Computed values

## molybdenum sulfide selenide [P-3m1], P_S center
r2SCAN+rVV10, against HSE06's band edges results
defect's deepest level, from the nearer band edge: 0.16 eV
defect's acceptor level, above the valence-band top: 0.16 eV
defect's classical barrier to capture: 4.56 eV
peak energy of the acceptor's emission: 1.08 eV

## AgCuGeHgTe₄ [I-4], (101) surface plane
DFT-r2SCAN results
surface energy: 0.30 J/m²

## beta-NbPd₃ [Pmmn]
DFT-r2SCAN results
shear modulus: 85 GPa
Young's modulus: 224 GPa

## Ba₁₆GaMn₇O₃₂ [C2/m]
r2SCAN+U results
formation energy: -2.62 eV per atom

## Al₇Cr [Fm-3m]
DFT-r2SCAN results
root-mean-square Fermi velocity: 8.24 10⁵ m/s
plasma frequency along a: 6.49 eV
plasma frequency along b: 6.49 eV
plasma frequency along c: 6.49 eV

## Ti2InN [P63/mmc], interstitial S
DFT-r2SCAN results
volume that one added S atom takes up: 29.8 Å³
change of the cell's net moment with one S atom added: 0.00 μB

## IrZnZr₂ [P2₁/m]
DFT-r2SCAN results
shear modulus: 54 GPa
Young's modulus: 143 GPa

## Sn₂Sr [P-3m1]
r2SCAN+rVV10 results
volume: 32.5 Å³ per atom